Simulation summary

Calculations on Cu$_\text{Si}$ in β-SiC (3C polytype, charge -2, spin 1/2, about C1 symmetry, nucleus: C with 3 Si at 1.80 to 1.82 Å and 1 Cu at 2.04 Å, 2.04 Å from the atom with the most spin) with HSE06 yield an A(¹³C) principal value (smallest in magnitude) of 2.58 MHz, a ¹³C hyperfine principal value A$_{2}$ (intermediate in magnitude) of 3.85 MHz, a principal ¹³C hyperfine coupling constant of largest magnitude of 17.9 MHz and a core-polarization correction to the ¹³C Fermi-contact hyperfine coupling of -4.91 MHz.
With r²SCAN, we obtain for Fe diffusing by the vacancy mechanism in RhAl (space group Pm-3m) (Al-substitutional, in a pair with V_Al, rich limits at Δμ$_{i}$ = 0 or zero vacancy formation energy, whichever is reached first, without other compounds) (remark: this method missed its lab check; diffusion in real samples may be far faster) an E$_{a}$ for diffusion, equilibrium c$_{v}$, Rh-rich of 2.60 eV and an E$_{a}$ for diffusion, equilibrium c$_{v}$, Al-rich of 4.38 eV.
Calculations on the H$_\text{i}$–F$_\text{O}$ pair in MgO (space group Fm-3m) (charge +1, spin 1/2, about C3v symmetry, nucleus: O with 1 H at 1.92 Å and 6 Mg at 2.08 to 2.16 Å, 1.92 Å from the atom with the most spin, mean of 3 alike) with HSE06 (remark: this charge is never the stable one) yield an oxygen-17 hyperfine interaction tensor eigenvalue closest to zero of -56.0 MHz, a ¹⁷O A-tensor eigenvalue of intermediate magnitude of -56.0 MHz, a largest-magnitude principal value of the ¹⁷O hyperfine tensor of -122 MHz and a core-polarisation term of the isotropic ¹⁷O HFCC of 17.7 MHz.
With rev-vdW-DF2, we obtain for solid Bi(C3HF6O)3(py)2 (C3HF6O has SMILES [O-]C(C(F)(F)F)C(F)(F)F) (molecular crystal, space group P32, 3 formula units per primitive cell) (remark: this method missed its lab check on differences between like compounds; probably too high, as the crystal has no thermal expansion or disorder; a very soft mode may overstate the entropy and pressure) an entropy change on sublimation at 298 K and 1 bar of 297 J/(mol K).
Calculations on thermal atomic layer deposition of Mo$_{5}$Si$_{3}$ from MoCl$_{5}$, followed by SiHCl$_{3}$ and then H$_{2}$, on the Si-terminated Mo$_{5}$Si$_{3}$(110) surface (doses: 10 Pa for 2 s then 100 Pa for 10 s then 100 Pa for 10 s, with 5 s purges) with a mean-field microkinetic model on RPBE//rev-vdW-DF2 (worse than guessing on published processes) (remark: this model missed its lab check; some by-products' volatility is assumed; saturation is unsure, as dense layers rebuild the surface; no growth of Mo5Si3; that may be false, as this functional puts deposition too far uphill) yield a net Mo growth per cycle at 200 °C of 0.00 atoms/nm², a net Si growth per cycle at 200 °C of 0.00 atoms/nm², a net Mo growth per cycle at 300 °C of 0.00 atoms/nm² and a net Si growth per cycle at 300 °C of 0.00 atoms/nm².
With RPBE, we obtain for an isolated Sn adatom on clean β-Mo$_{2}$N(001) (remark: the same calculation in r2SCAN+rVV10 missed its lab check on metal adatoms) an E$_{ad}$, free-atom reference (negative for exothermic adsorption) of -3.516 eV.
With RPBE//r2SCAN+rVV10, we obtain for the reaction O-H* + SiF4 → O-SiF3* + HF (first ligand exchange) on α-cristobalite SiO2(101) with 4.9 single silanols per nm² (1.63 nm² cell) (remark: not checked against measurements) a binding energy of the reactant to the surface (negative if bound) of 0.08 eV, an E(separated products) − E(separated reactants) of 0.28 eV, a reaction energy at the best site found, after byproduct desorption and relative to the separated reactants of 0.25 eV, a reaction energy from isolated reactants to adsorbed products (before desorption) of 0.24 eV and a gaseous product desorption energy of 0.04 eV.
With HSE06 ΔSCF, we obtain for a Si atom (bonded to 3 Si at 2.32 to 2.36 Å and 1 Ge at 2.39 Å; 3.8 Å from the defect's centre; 7.8 Å into the Si0.75Ge0.25 from the interface) at a Ge vacancy (charge -1; spin moment 1 μB; 7.7 Å into the Si0.75Ge0.25 from the interface) in a stack of SiO$_{2}$/Si$_{0.75}$Ge$_{0.25}$(001) strained to Si (remark: atoms' shifts narrowly missed their lab check; one small model of the interface; the alloy is an ordered stand-in; the mean of any spin-split line; the frozen core made Si's shifts 12% too large in test molecules) a Si 2p binding energy minus its average over interior sites of the Si$_{0.75}$Ge$_{0.25}$ without the defect of -0.59 eV.
With DD-r2SCAN, we obtain for Ta$_\text{Al}$ in α-Al$_{2}$O$_{3}$ (space group R-3c) (total magnetic moment 0 μB for q = +2 and 1 μB for q = +1) (remark: the carrier changes its orbital on the way; such barriers missed their lab check, and real ones can be far lower) an activation barrier for capture of an electron at charge +2, Marcus model of 2.42 eV.
Calculations on an In atom (bonded to 5 O; 2.92 Å from the defect) at interstitial H (charge -1; as H on metal; nearest metals Ga at 1.6 Å, In at 2.3 Å, In at 2.9 Å, In at 3.5 Å and In at 3.6 Å) in non-crystalline In-Ga oxide of metal composition In:Ga = 2:1 with HSE06 on r2SCAN geometries (remark: such values missed their lab check, which had only other elements; a learned potential made the glass; usually not the lowest form at this charge; includes a lasting rearrangement of the glass) yield a ¹¹⁵In nuclear quadrupole coupling constant (C_Q) of -224 MHz.
Calculations on a single iron adatom at a close-packed step of Cu(100) with transition-state theory on RPBE with r2SCAN+rVV10's prefactor (remark: the same calculation in r2SCAN+rVV10 missed its lab check on barriers) yield a Γ$_{hop}$ per path on the terrace at 25 °C of 6000 s⁻¹, a Γ$_{hop}$ per path on the terrace at 100 °C of 350000 s⁻¹, a Γ$_{hop}$ per path on the terrace at 250 °C of 3.7e+07 s⁻¹ and a Γ$_{hop}$ per path on the terrace at 400 °C of 4.9e+08 s⁻¹.
With G0W0@ωB97X-D3(BJ)//ωB97X-D3(BJ), we obtain for gaseous TeO(OH)2 (name: dihydroxooxotellurium) an IE of occupied level 1, numbered from the top with degenerate levels merged of 10.6 eV.
With HISS + one-dimensional multiphonon theory with HSE06 coupling, we obtain for the O$_\text{i}$–H$_\text{i}$ pair in bixbyite In$_{2}$O$_{3}$ (space group Ia-3) (net magnetization 1 μB (q = +2), 0 μB (q = +1), metastable geometry for q = +2) (remark: the pair isn't bound at some charges; the host also self-traps holes; the repulsion is overstated; such values missed their lab check badly, and real capture can be far faster) a hole capture cross section by direct multiphonon emission at room temperature for the defect in charge state +1 of 8.5e-23 cm².
With PBE0-D3(BJ)//ωB97X-D3(BJ), we obtain for the gas-phase dissociative ionization e⁻ + Zn(dmp)2 → Zn(dmp) + dmp⁺ (rearranged) + 2 e⁻ (dmp: 3-dimethylaminopropyl) (remark: not checked against measurements) an E$_{th}$ (thermochemical, 0 K) of 8.22 eV.
Calculations on Al(EtCp)Cl adsorbed on Al/Ru-terminated RuAl(110) with optB88-vdW//rev-vdW-DF2 (remark: the same calculation in rev-vdW-DF2 missed its lab check; an adsorbate's ring lies on the surface, and has nearly left its metal; some starts fell apart, so it may be short-lived) yield a formation energy taking Al(s), CH$_{4}$(g), HCl(g) and H$_{2}$(g) as the reference states of 2.82 eV.
Calculations on an O atom (bonded to 3 Ga; 3.17 Å from the defect) at an O vacancy (charge +2; the missing O was bonded to 4 Ga; nearest metals Ga at 2.0 Å, Ga at 2.1 Å, Ga at 2.5 Å, Ga at 2.7 Å and Ga at 3.1 Å) in amorphous Ga2O3 with r²SCAN (remark: not checked against measurements; a learned potential made the glass; without the cell's charged background, about 0.2 eV higher per unit of positive charge; with the core hole its sign may differ) yield an initial-state ΔBE(O 1s) vs. the O mean in the defect-free film of -0.04 eV and an initial-state O 1s core-level binding energy shift relative to the same atom in the defect-free structure of -0.48 eV.
With DD-PBE0 on HSE06 geometries, we obtain for the Y$_\text{Hf}$–Ti$_\text{Hf}$ pair in HfZrO$_{4}$ (space group Pc) (polar orthorhombic phase, Hf and Zr in alternate (001) planes, charge 0, spin 1/2, about C1 symmetry, nucleus: Ti with 7 O at 1.87 to 2.35 Å, part of the defect, 2.14 Å from the atom with the most spin) (remark: not checked against measurements; a lower, rearranged state exists) a ⁴⁷Ti quadrupolar coupling constant of 35.5 MHz.
With HSE06, we obtain for S on Ge's site next to a vacancy of Ge in diamond-cubic Ge (space group Fd-3m) (at the measured lattice, charge +1, spin 1/2, about Cs symmetry, nucleus: Ge with 4 Ge at 2.44 to 2.48 Å, 5.85 Å from the atom with the most spin, mean of 2 alike) (remark: probably depends on the cell's size; sensitive to the k-mesh) an atomic spin population (Voronoi partitioning) of 0.038 electrons, a spin-up minus spin-down s occupation in the atom's PAW sphere of 0.004 electrons and a site-projected net spin of p character (PAW sphere) of 0.021 electrons.
Calculations on the reaction Hf-N + H2 → Hf-H + H-N of one molecule with one Hf-N bond in Hf$_{2}$Si$_{2}$O$_{5}$N$_{2}$ in the amorphous state (for one representative 2.46 Å Hf–N bond, attacked Hf coordinated by 5 O and 3 N, leaving N by 1 Si and 3 Hf, at 94°, 94° and 127° to the breaking bond) with transition-state theory on r2SCAN+rVV10 (remark: not checked against measurements; a learned potential made the glass; the search is unsure in glasses with a metal; rough, as the saddle's unstable mode wasn't resolved; a higher saddle may lie on the way; no tunnelling or back reaction) yield a log10 of the reaction rate constant k in s⁻¹ at 400 °C, starting from the molecular precursor state beside the bond of 4.2, a common logarithm of the rate per bond in s⁻¹ at sorption equilibrium with 1 bar of gas at 400 °C of -10.3, a log10 of the reaction rate constant k in s⁻¹ at 900 °C, starting from the molecular precursor state beside the bond of 7.3 and a common logarithm of the rate per bond in s⁻¹ at sorption equilibrium with 1 bar of gas at 900 °C of -3.5.
With a collision-limit estimate on r2SCAN-D4//PBE0-D3(BJ), we obtain for the gas-phase reaction [Y(NMe2)3]2 → 2 Y(NMe2)3 (remark: not checked against measurements) a log₁₀ of the upper-bound high-pressure-limit rate coefficient in s⁻¹ at 200 °C of -7.6, a log₁₀ of the upper-bound high-pressure-limit rate coefficient in s⁻¹ at 300 °C of -3.0 and a log₁₀ of the upper-bound high-pressure-limit rate coefficient in s⁻¹ at 400 °C of 0.3.
Calculations on a periodically ordered alloy containing 1 Ga_Mo per 16 Mo lattice sites in Mo (space group Im-3m) (charge-neutral Mo$_{15}$Ga cell with Pm-3m symmetry, uniaxial tensile loading along [100], all other stress components relaxed to zero) with r²SCAN yield a transverse strain ε$_{⊥}$ orthogonal to [010] and the load under an applied tensile strain of 15% of -4.5 % and a transverse strain ε$_{⊥}$ orthogonal to [010] and the load under an applied tensile strain of 17.5% of -5.7 %.
With r2SCAN ΔSCF on r2SCAN+rVV10 geometries, we obtain for a surface O atom (bonded to 2 H and Ta; donating an H bond to O; 2.3 Å below the adsorbate-free surface's top heavy atom) beside the adsorbed product of the step O-H* + O-TaCl4* → (O)2TaCl3* + HCl (earlier: TaCl5 binds at O-H and loses Cl as HCl) on amorphous Ta2O5 with 4.7 OH per nm² (coverage 0.79 per nm²) (remark: its lab check passed, but had no case like this; one small patch, and a learned potential made the glass; the surface is metastable, as it has a lower form; the product may have lower forms) an E$_{B}$(O 1s) (adsorbate-free surface E$_{vac}$ = 0, calibrated to one experimental line) of 538.75 eV, a binding energy offset of the oxygen 1s photoemission peak from the substrate's own peak of 3.51 eV, an initial-state term of ΔE$_{B}$(O 1s) relative to the substrate line of 1.39 eV and an O 1s XPS shift due to final-state effects, measured from the substrate's own peak of 2.12 eV.
Calculations on the Zn$_\text{Ga}$–Al$_\text{Ga}$ pair in wurtzite GaN (charge -1, atom: Zn with 4 N at 2.02 to 2.03 Å, part of the defect) with r²SCAN yield a ground-state Bader charge of Zn of 1.10 e.
Calculations on one impact of a neutral 50 eV Ne atom on m-HfO$_{2}$(-111) fluorinated to 18.3 F atoms/nm² (θ = 0°, impact point 0.1 Å from the uppermost Hf atom, impact parameter 0.54 Å to an F at +1.8 Å and 0.10 Å to an Hf at 0 Å relative to the top, T$_{s}$ = 0 K) with r²SCAN (remark: not checked against measurements; one trajectory, not a mean) yield a residual energy change ΔE (relaxed slab and departed species at rest minus unperturbed slab and free projectile) of 8.17 eV.
Calculations on 5-atom Mn nucleus on an Ir(111) substrate (before reaction with the surface) with r2SCAN+rVV10 (remark: this method missed its lab check) yield an energy of the heaped or upright form relative to the flat-lying form of 1.67 eV.
With ωB97M-V/SMD//B3LYP-D4, we obtain for the third transition state in the aqueous cleavage of the Ti-O bond of Ti(OSiH3)2(OH)-OSiH3 (a cluster model of a silicate of Ti) by H2O2 (keeping its O-O bond) (3 further explicit waters, etchant at 1 mol/L, a path on which the metal first binds the new group; at this point: 2 H transfers) a Wiberg bond order between the central Ti and the leaving O of 0.90, an IAO charge on the central Ti atom of 1.47 e and an IAO-derived partial atomic charge on the O being displaced of -0.89 e.
Calculations on the reaction GeH3SiH3(g) + H* → SiH3* + GeH4(g) (exchange with a surface group; the molecule's Si atom gives one of its own H atoms to the leaving group, and takes the surface's) at a surface Si atom on H-passivated Si(111) (slab area 1.15 nm² per cell) with r2SCAN+rVV10 (remark: its k-points omit Γ, so the gap may be too wide) yield a lowest unoccupied eigenvalue of the final-state slab (E$_{vac}$ = 0, any gas-phase product removed) of -3.74 eV.
With PBE0-D3(BJ)/SMD//B3LYP-D4 with no outer waters, we obtain for the aqueous conversion of [Pd(C2H7NO)2]²⁺ (square planar, singlet, ligand bound by 2 alcohol OH and 2 amine N, protonated at coordinated alcohol O ×2) to [Pd(C2H7NO)2(H2O)2]²⁺ (square planar, singlet, ligand bound by 2 amine N, protonated at alcohol O ×2) (balanced by liquid water; ligand, in any protonation state: ethanolamine) (remark: not checked against measurements) a standard Gibbs free energy change at 25 °C of 15.0 kJ/mol.
With RPBE ΔSCF on r2SCAN+rVV10 geometries, we obtain for a surface Co atom (bonded to 7 Si, and to Si of the adsorbate; 0.6 Å below the adsorbate-free surface's top heavy atom) beside reacted SiI4 (split into I2Si (on Co and Si) and 2 × I (on Co and Si)) on bare CoSi2(111), ending in a Si-Co-Si trilayer (coverage 0.91 per nm²) (remark: its lab check passed, but had no case like this; its calibration, in a metal, may not carry over; other products may be lower) a Co 2p3/2 core-level binding energy (CLBE, Fermi-level reference, aligned to one measured peak) of 778.70 eV.
With r2SCAN-D4//ωB97X-D3(BJ), we obtain for the homogeneous gas-phase protolytic reaction between In(CH$_{3}$)Cl$_{2}$ and HCl producing InCl$_{3}$ and CH$_{4}$ a 298 K reaction enthalpy of -105.1 kJ/mol.
With HSE06, we obtain for Pd$_\text{Si}$ in β-Si$_{3}$N$_{4}$ (space group P6$_{3}$/m) (charge 0, spin 1, about C1 symmetry, nucleus: Pd with 4 N at 1.88 to 2.05 Å, part of the defect and with the most spin) (remark: the ground state is unsure) an atomic spin population (Voronoi partitioning) of 0.828 electrons, a spin-up minus spin-down s occupation in the atom's PAW sphere of -0.004 electrons, a site-projected net spin of p character (PAW sphere) of 0.043 electrons, a d-orbital spin population in the atom's PAW sphere of 0.731 electrons and an atomic f spin population ρ$_{f}$ (PAW sphere) of 0.002 electrons.
Calculations on gaseous TiCp(OMe) (name: (cyclopentadienyl)(methoxo)titanium) with binary-encounter-Bethe (BEB) theory on G0W0 levels//ωB97X-D3(BJ) (remark: not checked against measurements) yield a total electron-impact ionization cross section at 8 eV of 0.304 Å², a total electron-impact ionization cross section at 10 eV of 0.994 Å², a total electron-impact ionization cross section at 12 eV of 2.31 Å², a total electron-impact ionization cross section at 15 eV of 4.58 Å², a total electron-impact ionization cross section at 20 eV of 9.05 Å² and a total electron-impact ionization cross section at 30 eV of 15.4 Å².